{"compound": "bare Ag(111) surface", "system": "ordered monolayer of the phosphonic acid C11H25O4P (R-PO(OH)2 → RPO3H* + ½ H2, R = 11-hydroxyundecyl), 4.63 molecules/nm², 1 per cell", "method": "r2SCAN+rVV10 on rev-vdW-DF2 geometries", "remark": "not checked against measurements", "reaction energy per molecule relative to the uncoated surface and gas-phase molecules (negative = favorable) [eV]": -2.33, "work function Φ of the uncoated substrate [eV]": 4.53}
{"compound": "bilayer of WSiGeN4 (N-Si-N-W-N-Ge-N from the bottom) on WSiGeN4 (N-Ge-N-W-N-Si-N from the bottom) in AbBcBbA BaAcAaB stacking", "system": "stacking sequence read from the bottom up, capital letters denote anions", "method": "DFT (LDA)", "remark": "not checked against measurements", "vertical separation between the closest atomic planes of neighboring layers [Å]": 2.797, "interlayer shear mode of rigid layers [cm-1]": 22.7, "LB mode frequency (rigid-layer approximation) [cm-1]": 25.9}
{"compound": "wurtzite AlN co-doped with Li (8.33% of cation sites) and Hf (16.7% of cation sites)", "system": "0 GPa, one Al36Hf8Li4N48 quasirandom supercell, spatially uniform +P to −P switching through P6_3/mmc", "method": "r2SCAN+rVV10", "remark": "this method missed its lab check; real films switch at far lower fields", "ideal coercive field from the steepest point of the switching energy profile, forward [MV/cm]": 13.9, "E_c (intrinsic, max. path slope, backward) [MV/cm]": 15.4}
{"compound": "InP", "system": "(S_P + V_In) complex, charge -2, atom: S with 3 In at 2.55 Å, part of the defect", "method": "r2SCAN ΔSCF", "remark": "such values missed their lab check, which had only other elements; one k-point can split like atoms by about 0.3 eV", "ΔE_B(S 2p) relative to S_P (q = +1) [eV]": -1.25, "initial-state contribution to the S 2p core-level shift relative to substitutional S on the P site in charge state +1 [eV]": -1.32, "final-state contribution to the S 2p core-level shift relative to S on the P site in charge state +1 [eV]": 0.07}
{"compound": "an SnS-type monolayer of PbGeTe2 (Ge and Te above, Pb and Te below)", "system": "in a form with no polar shift, on its own relaxed lattice", "method": "DFT-PBEsol", "remark": "not checked against measurements", "energy relative to the polar phase [meV per 4-atom cell]": 40.84}
{"compound": "Ga vacancy decorated with H near the interface of a SiO2 overlayer on the polar faces of GaN", "system": "Ga-face GaN(0001)/SiO2, interface no. 1, 3.3 Å on the GaN side", "method": "DFT-HSE06", "remark": "one site in one model; a metastable level; a broken-symmetry spin state; this method missed its lab check", "thermodynamic charge-state transition energy (+1/0) from the valence band top of GaN [eV]": 0.45}
{"compound": "gaseous MgI(OH)", "system": "name: hydroxoiodomagnesium", "method": "G0W0@ωB97X-D3(BJ)//ωB97X-D3(BJ)", "binding energy of occupied level 1, counted from the highest, with levels of like energy grouped [eV]": 9.9}
{"compound": "pseudomorphic Si0.5Ge0.5/Si(001)", "system": "Ge atom (bonded to 2 Si at 2.38 to 2.40 Å and 2 Ge at 2.42 to 2.45 Å; 3.8 Å from the defect's centre; 2.1 Å into the Si0.5Ge0.5 from the interface) at a Ge vacancy (charge -1; spin moment 1 μB; 4.9 Å into the Si0.5Ge0.5 from the interface) in a stack", "method": "PBEsol ΔSCF on HSE06 geometries", "remark": "atoms' shifts narrowly missed their lab check; one small model of the interface; the mean of any spin-split line", "Ge 2p BE shift vs. the same atom without the defect [eV]": -0.26}
{"compound": "a-In-Zn-O (cation ratio In:Zn = 5:1)", "system": "O atom (neighbours In at 2.10 Å (which has 5 O), In at 2.14 Å (5 O), In at 2.19 Å (5 O); 3.18 Å from the defect) at an O vacancy (charge +2; the missing O was bonded to 3 In; nearest metals In at 2.3 Å, In at 2.5 Å, In at 3.2 Å, In at 3.6 Å and In at 3.7 Å)", "method": "LAK on r2SCAN geometries", "remark": "such values missed their lab check; a learned potential made the glass; includes a lasting rearrangement of the glass; the sign means little, as η is near 1", "nuclear quadrupole coupling constant C_Q of ¹⁷O [MHz]": -3.94, "η (EFG)": 0.94}
{"compound": "elementary step NiCl* → Ni* + Cl* on the Si-terminated NiSi2(111) surface bearing 15.6 pre-adsorbed Ni per nm²", "system": "surface cell area 1.15 nm²", "method": "rev-vdW-DF2", "remark": "this method puts whole depositions too far uphill", "energy of reaction with all species adsorbed separately [eV]": 0.61}
{"compound": "reaction Sc(MeCp)3* + H* → Sc(MeCp)2* + MeCpH* on Sc/Si-terminated ScSi(010) (axes c < a < b)", "system": "MeCpH: 1-methylcyclopentadiene", "method": "RPBE//rev-vdW-DF2", "remark": "this method puts whole depositions too far uphill; an adsorbed state has a lower form, perhaps behind a barrier", "energy of reaction with all species adsorbed separately [eV]": -0.03}
{"compound": "a-In2O3", "system": "In atom (bonded to 6 O at 2.06 to 2.33 Å), defect-free quenched configuration #5", "method": "r2SCAN with semicore states", "remark": "such values missed their lab check, which had only other elements; a learned potential made the glass", "QCC C_Q for In-115 [MHz]": -187}
{"compound": "ordered Hf0.5Zr0.5O2", "space_group": "#7", "system": "(C_O + Sc_Hf) complex, polar orthorhombic phase, Hf and Zr in alternate (001) planes, charge +2, spin 1/2, on the O site with 1 Hf and 2 Zr at a mean 2.11 Å, about C1 symmetry, nucleus: Sc with 6 O at 2.04 to 2.17 Å and 1 C at 2.26 Å, part of the defect, 2.26 Å from the atom with the most spin", "method": "DFT-HSE06", "remark": "transition-metal guests' couplings missed their lab check", "⁴⁵Sc hyperfine tensor eigenvalue closest to zero [MHz]": 0.44, "scandium-45 principal hyperfine parameter of second-largest magnitude [MHz]": -5.79, "largest-magnitude principal value of the ⁴⁵Sc hyperfine tensor [MHz]": 37.2, "core spin-polarisation part of the isotropic HFCC of scandium-45 [MHz]": -11.9}
{"compound": "Au", "space_group": "#225", "system": "substrate-free layer, 1.19 nm thick, parallel to the (111) plane, thickness: 5 atomic layers, adsorbate: N (ordered, top side only), coverage: 6.8 atoms/nm²", "method": "PBEsol on rescaled r2SCAN geometries", "N(E_F) per atom of the conductor [states/(eV atom)]": 0.326}
{"compound": "O2* → 2O* step on Ir(111) precovered with N,N'-dimethylacetamidinate (Me-amd) at 2.5 per nm²", "system": "1.61 nm² cell, Me-amd: N,N'-dimethylacetamidinate", "method": "rev-vdW-DF2", "remark": "this method missed its lab check on clean surfaces' barriers", "reverse activation energy relative to the separately adsorbed products [eV]": 2.18}
{"compound": "pre-reactive complex for gas-phase ligand exchange between Hf(CH3)2I2 and Al(CH3)3 to form Hf(CH3)3I and Al(CH3)2I", "system": "multiplicity = 1", "method": "PW6B95-D3(BJ)//ωB97X-D3(BJ)", "remark": "not checked against measurements", "H_rel (298 K, separated reactants as zero) [kJ/mol]": -82.9}
{"compound": "CdTe", "system": "Ti_Cd, chemical potentials referenced to the elemental phases", "method": "r2SCAN+rVV10 with HSE06 band edges", "remark": "not checked against measurements", "formation energy with the Fermi level at midgap [eV]": 0.13, "lowest-formation-energy charge state at midgap [e]": 1}
{"compound": "clean C54-TiSi2(001)", "system": "surface Ti atom (bonded to 6 Si, and to C of the adsorbate; 0.1 Å below the adsorbate-free surface's top heavy atom; one of 2 alike) beside reacted CF (split into C (on Si and Ti) and F (on Ti)), coverage = 0.64/nm2", "method": "r2SCAN ΔSCF on r2SCAN+rVV10 geometries", "remark": "its lab check passed, but had no case like this; the thin slab distorts; the surface is metastable, as it has a lower form; its calibration, in a metal, may not carry over; other products may be lower", "Ti 2p3/2 core-level binding energy (CLBE, Fermi-level reference, aligned to one measured peak) [eV]": 453.83}
{"compound": "transition state of the gas-phase ligand exchange Ru(acac)2(CO)2 + AlCl3 → Ru(acac)Cl(CO)2 + Al(acac)Cl2", "system": "singlet path, step 2 of 2; acac: acetylacetonate", "method": "ωB97X-D3(BJ)", "r(Ru–O) of the scissile bond [Å]": 2.12, "Mayer bond index of the Ru-O bond that the reaction cleaves": 0.29, "r(Al–Cl) of the scissile bond [Å]": 2.31, "Mayer bond index of the Al-Cl bond that the reaction cleaves": 0.67, "Ru-Cl internuclear distance for the bond formed in going from reactants to products [Å]": 2.41, "Ru–Cl Mayer BO (bond made in the reaction)": 0.59}
{"compound": "reaction WO2Cl2(g) + SiH2Cl2(g) → WO2(SiHCl2)Cl(g) + HCl(g)", "method": "r2SCAN-D4//ωB97X-D3(BJ)", "remark": "not checked against measurements", "ΔH‡(298 K) relative to separated reactants on the singlet surface [kJ/mol]": 161.2}
{"compound": "gaseous SeCl(OtBu)", "system": "name: (tert-butoxo)chloroselenium", "method": "PBE0-D3(BJ)//ωB97X-D3(BJ)", "remark": "not checked against measurements; the ion is at best metastable", "AIE [eV]": 8.25}
{"compound": "Si", "system": "(B_Si + Se_Si) complex, energetically preferred configuration in each charge state", "method": "DD-r2SCAN", "E(+1/0) - E_VBM [eV]": 0.77, "pressure dependence of the (+1/0) level above E_V, d(E_T − E_V)/dP [meV/GPa]": -5, "pressure derivative of the (+1/0) level depth below the conduction-band minimum [meV/GPa]": -12}
{"compound": "CuAl2", "space_group": "I4/mcm", "system": "free-standing 0.8 nm thick (100) film, 8 atomic layers, both faces Al-terminated and cut 1.09 Å above the next Al layer, with 3.5 Cl atoms/nm² adsorbed in an ordered layer on the top face, 300 K, current along [010]", "method": "RPBE on rescaled r2SCAN geometries", "remark": "not checked against measurements", "G_ball/W (ΔE_F = -0.2 eV) [G₀/nm]": 7.32, "G_ball/W (ΔE_F = -0.1 eV) [G₀/nm]": 7.61, "G_ball/W (ΔE_F = +0.1 eV) [G₀/nm]": 7.77, "G_ball/W (ΔE_F = +0.2 eV) [G₀/nm]": 7.52}
{"compound": "Nb", "space_group": "Im-3m", "system": "Rh on Nb's site at the 1/2⟨111⟩ edge dislocation, Burgers vector 1/2⟨111⟩, line along ⟨112⟩, glide plane (110), one defect per 8.0 Å of line", "method": "DFT-PBEsol", "remark": "the same calculation in r2SCAN missed its lab check in other metals", "defect–dislocation interaction energy, with attraction counted as positive [eV]": 0.19}